At the DFT-HSE06 level, a defect pair of N on the O site and B on the Si site in alpha-quartz SiO2 in P3_221 (charge -1, spin 1/2, about C1 symmetry, nucleus: O with 2 Si at 1.60 to 1.63 Å, 2.73 Å from the atom with the most spin, the higher in isotropic coupling's size of 2 such) shows a ¹⁷O isotropic hyperfine coupling constant of -5.31 MHz, a ¹⁷O dipolar hyperfine coupling T (A∥ = a_iso + 2T) of -5.07 MHz, a ¹⁷O nuclear quadrupole coupling e²Qq/h of -5.33 MHz, a η_Q of 0.27, a Voronoi spin population of the atom of 0.027 electrons and a s contribution to the site's PAW-sphere spin magnetisation of 0.001 electrons.
At the DD-PBE0 on HSE06 geometries level, interstitial H next to interstitial N in monoclinic HfO2 in P21/c (charge -1, spin 1/2, about C1 symmetry, nucleus: O with 3 Hf at 2.03 to 2.06 Å, 4.36 Å from the atom with the most spin) (remark: this charge is never the stable one) shows a ¹⁷O isotropic hyperfine coupling constant of -9.59 MHz, a ¹⁷O dipolar hyperfine coupling T (A∥ = a_iso + 2T) of -3.83 MHz, a ¹⁷O nuclear quadrupole coupling e²Qq/h of -1.12 MHz and a Voronoi spin population of the atom of 0.021 electrons.